hexagonal Sc$_{2}$TiB$_{4}$S (P$\bar{6}$m2) | r²SCAN | magnetic moment per atom: 0.00 Bohr magnetons per atom
cubic OsRh$_{3}$In$_{4}$ (Im$\bar{3}$m) | r2SCAN+rVV10 | magnetic moment per atom: 0.00 Bohr magnetons per atom
tetragonal NbGeSb (P4/nmm) | vdW-DF-cx | magnetic moment per atom: 0.00 Bohr magnetons per atom
monoclinic HgCd$_{3}$Sb$_{4}$AsP$_{3}$ (P2$_{1}$) | HSE | magnetic moment per atom: 0.00 Bohr magnetons per atom
rhombohedral MgP$_{2}$N$_{4}$ (R$\bar{3}$) | r²SCAN | magnetic moment per atom: 0.00 Bohr magnetons per atom
tetragonal La$_{3}$RuN$_{5}$ (P4/ncc) | r2SCAN+rVV10 | magnetic moment per atom: 0.00 Bohr magnetons per atom
tetragonal SiSe$_{2}$ (I$\bar{4}$2d) | r2SCAN+rVV10 | magnetic moment per atom: 0.00 Bohr magnetons per atom
hexagonal Mo$_{3}$ReC$_{4}$ (P$\bar{6}$m2) | r²SCAN | magnetic moment per atom: 0.00 Bohr magnetons per atom
Ca3N2 (Pbca) | r²SCAN | magnetic moment per atom: 0.00 Bohr magnetons per atom
trigonal Ta$_{2}$Si$_{4}$O$_{13}$ (P321) | r²SCAN | magnetic moment per atom: 0.00 Bohr magnetons per atom
SmOBr (P4/nmm) | r2SCAN+rVV10 (remark: 4f moments left out) | magnetic moment per atom: 0.00 Bohr magnetons per atom
monoclinic TiMoC$_{2}$ (P2$_{1}$/c) | r²SCAN | magnetic moment per atom: 0.00 Bohr magnetons per atom
monoclinic AgBO$_{2}$ (Cc) | r²SCAN | magnetic moment per atom: 0.00 Bohr magnetons per atom
monoclinic Cu$_{6}$As$_{4}$S$_{9}$ (P2$_{1}$) | r2SCAN+rVV10 | magnetic moment per atom: 0.00 Bohr magnetons per atom
Hf3BeB5 (P-62m) | r²SCAN | magnetic moment per atom: 0.00 Bohr magnetons per atom
tetragonal Nb$_{3}$TcSi$_{8}$ (P4/mmm) | r²SCAN | magnetic moment per atom: 0.00 Bohr magnetons per atom
delafossite CuAlO2 (R-3m) | r²SCAN | magnetic moment per atom: 0.00 Bohr magnetons per atom
CuBe2GaS4 (I-4) | HSE | magnetic moment per atom: 0.00 Bohr magnetons per atom
tetragonal HfTi$_{2}$TaN$_{4}$ (I4/mmm) | r²SCAN | magnetic moment per atom: 0.00 Bohr magnetons per atom
tetragonal Na$_{7}$As (P4/mmm) | r²SCAN (remark: the magnetic order is undecided) | magnetic moment per atom: 0.10 Bohr magnetons per atom
trigonal RbErCdCl$_{6}$ (P312) | r2SCAN+rVV10 (remark: 4f moments left out) | magnetic moment per atom: 0.00 Bohr magnetons per atom
cubic Ca$_{3}$InTe$_{4}$ (Pm$\bar{3}$m) | r²SCAN | magnetic moment per atom: 0.00 Bohr magnetons per atom
orthorhombic NaLiCa$_{4}$Sb$_{2}$O$_{2}$ (Pmm2) | r2SCAN+rVV10 | magnetic moment per atom: 0.00 Bohr magnetons per atom
Ta2WSi6 (I4/mmm) | r2SCAN+rVV10 | magnetic moment per atom: 0.00 Bohr magnetons per atom